## SrMg3Ga (P21/m)
r²SCAN results
remark: metallic, and in good metals electrons carry most of the heat
B/G ratio: 1.47
speed of longitudinal sound waves: 4.78 km/s
shear sound velocity: 2.86 km/s
average speed of sound: 3.16 km/s
T_Debye: 316 K
minimum phonon thermal conductivity: 0.66 W/mK

## Ni14CuSn intermetallic (Amm2)
r²SCAN results
free-carrier plasma frequency: 4.38 eV
Fermi-surface rms average of v_F: 2.68 ×10⁵ m/s
ρλ: 9.76 ×10⁻¹⁶ Ω m²
minimum plasma frequency: 4.23 eV
ω_p,max: 4.50 eV
ρλ product along the best axis: 8.16 ×10⁻¹⁶ Ω m²

## YCr3Fe9 intermetallic (Imm2)
r²SCAN results
cell volume per atom: 13.6 Å^3/atom

## SrSbO3 (P21/c)
r²SCAN results
d_NN(Sb–O): 2.01 angstrom
d_NN(Sr–O): 2.51 angstrom

## magnesium ruthenium boride Mg2Ru5B4 (Pbam)
r²SCAN results
absorption cross section per unit volume of a small sphere in water from 400 to 700 nm: 11 μm²/μm³
absorption cross section per unit volume of a small sphere in water from 700 to 1350 nm: 4.8 μm²/μm³

## Pt2ZrGa (Cmcm)
r²SCAN results
number of 5d electrons per platinum atom in filled states: 8.9
occupied Pt 5d band centre relative to E_F: -3.93 eV
number of 4d electrons per zirconium atom in filled states: 2.9
occupied Zr 4d band centre relative to E_F: -3.10 eV
number of 4s electrons per gallium atom in filled states: 1.2
occupied Ga 4s band centre relative to E_F: -7.57 eV

## MnPo2O6 (P21/c)
r²SCAN+U results
electric field gradient V_zz at Mn: 1.65 ×10²¹ V/m²
EFG asymmetry parameter η at the Mn site: 0.29
magnitude of the Mn quadrupole coupling constant: 13.1 MHz
highest pure quadrupole resonance frequency of manganese: 3.88 MHz
electric field gradient V_zz at Po: -61.0 ×10²¹ V/m²
EFG asymmetry parameter η at the Po site: 0.40

## Rb2CoAuO4 (Amm2)
r²SCAN+U results
magnitude of m_s(Co) with SOC: 1.69 μ_B